First-principles data

When the (110) Gd<sub>3</sub>Y<sub>13</sub>O<sub>24</sub> surface [C2] (YO<sub>3</sub> termination above 2 Y, from the bulk band edges) is calculated with HSE06, the ionization energy is 5.7 eV. We ran r²SCAN+U on the (100) Sr<sub>2</sub>Mn<sub>3</sub>(HPO<sub>4</sub>)<sub>2</sub>(PO<sub>4</sub>)<sub>2</sub> surface [P2<sub>1</sub>/c] (O termination above Sr, from the bulk band edges) and found that its ionization energy is 5.5 eV. When the (110) surface of Ba3Bi2(PO4)4 [C2/c] (ending in O (out of 3 O) over 2 O (out of 3 O) and Ba, from the bulk band edges) is calculated with HSE06, the ionization energy is 7.2 eV. We ran r2SCAN on the (101) surface of Ba3GeO5 [I4/mcm] (ending in half a plane of O over O and Ba, from the bulk band edges) and found that its ionization energy is 4.3 eV.